{"formula": "monoclinic P21/c ZrO2", "case": "clamped to the polar phase's (111) plane at +1% biaxial strain, in its own lowest orientation", "xc": "HSE06 on r2SCAN+rVV10 geometries", "remark": "not checked against measurements", "computed bandgap energy [eV]": 5.5}
{"formula": "polar orthorhombic HfO2 with Ce substituting for 6.25% of the cations", "case": "(111) film at -1% biaxial strain, one quasi-random Hf30Ce2O64 cell, uniform polarization reversal through the tetragonal structure", "xc": "HSE06 on r2SCAN+rVV10 geometries", "computed bandgap energy (at the transition state) [eV]": 4.3}
{"formula": "layered hexagonal (held flat) Al0.67Sc0.33N with Mg on 8.33% of the cation sites and Ti on 8.33% of the cation sites", "case": "stress-free, one quasi-random Al24Sc16Ti4Mg4N48 cell", "xc": "LDA", "remark": "the same calculation in HSE06 missed its lab check", "computed bandgap energy (counting any defect levels) [eV]": 0.7}
{"formula": "rutile-structured TiO2 with Ti-site Hf substitution (1 in 8 f.u.)", "case": "(110) film clamped to the lattice of MoO2, space group Cm", "xc": "HSE06 on r2SCAN+rVV10 geometries", "remark": "not checked against measurements; for one orientation of the dopants", "computed bandgap energy [eV]": 3.7}